We ran PBEsol on CdAlSbSe in R3m (-2.4% biaxial strain in the (0001) plane) and found that its E_strain is 11.09 meV/atom and its average in-plane normal stress (+ tensile, − compressive) is -2.564 GPa.

When rock-salt NaCl in Fm-3m (+1.6% biaxial strain in the (110) plane) is calculated with WC, the E_strain is 1.313 meV/atom and the average in-plane normal stress (+ tensile, − compressive) is 0.747 GPa.

We ran LDA on Cd3Zn2Se2Te3 in Imm2 ((010)-plane biaxial strain: +2%, cell clamped out of plane) and found that its E_strain is 8.267 meV/atom and its average in-plane normal stress (+ tensile, − compressive) is 2.220 GPa.

We ran r2SCAN+D3(BJ) on RbTlCuAuI4 in C2 (uniaxially strained by -0.5% along [100]) and found that its E_strain is 0.075 meV/atom and its uniaxial stress (tension positive) is -0.134 GPa.

When NaCl-type SrSe ((001) plane strained biaxially by -2.4%) is calculated with r2SCAN, the E_strain is 14.46 meV/atom and the average in-plane normal stress (+ tensile, − compressive) is -3.232 GPa.

When chalcopyrite MgSiN2 ((001) plane strained biaxially by +3%) is calculated with vdW-DF2, the E_strain is 11.19 meV/atom and the average in-plane normal stress (+ tensile, − compressive) is 5.360 GPa.

We ran LDA on B3 ZnO (uniaxially strained by +1.2% along [001]) and found that its E_strain is 0.231 meV/atom and its uniaxial stress (tension positive) is 0.713 GPa.

We ran r2SCAN+D3(BJ) on InGaSe2Te in Cm (-2.25% biaxial strain in the (001) plane, other dimensions held) and found that its E_strain is 10.91 meV/atom and its average in-plane normal stress (+ tensile, − compressive) is -2.910 GPa.

We ran PET-OMat-S (machine-learned potential) on the V-Rh compound V8Rh in I4/mmm (ε = +2.4% along [001], all other strain components zero) and found that its E_strain is 6.327 meV/atom and its uniaxial stress (tension positive) is 6.171 GPa.

When B1 MgSe (ε = -2.25% along [111], all other strain components zero) is calculated with PBEsol+D3, the E_strain is 4.353 meV/atom and the uniaxial stress (tension positive) is -3.045 GPa.

When the Mg-Sc-Pt compound MgScPt in Cmcm ((001)-plane biaxial strain: -4.5%, cell clamped out of plane) is calculated with PET-OMat-S (machine-learned potential), the E_strain is 62.38 meV/atom and the average in-plane normal stress (+ tensile, − compressive) is -13.10 GPa.

We ran PBEsol on SnO2 (tin oxide) in Pbca ((001) plane strained biaxially by +0.5%) and found that its E_strain is 0.635 meV/atom and its average in-plane normal stress (+ tensile, − compressive) is 1.817 GPa.